Calculated properties

## fluorine-terminated m-HfO2(001) with a bridging F density of 7.6 nm⁻², Cl atom (bonded to Cl, and to Hf of the surface) of intact adsorbed Cl2, coverage = 0.95/nm2
r²SCAN ΔSCF on r²SCAN+rVV10 geometries results
remark: its lab check passed, but had no case like this; one of several forms of this termination; the surface is metastable, as it has a lower form; less sure, as electrons probably drifted into a level that the hole pulls down
core-level Cl 2p3/2 binding energy (from the vacuum level of the adsorbate-free surface, calibrated to one measured line): 206.93 eV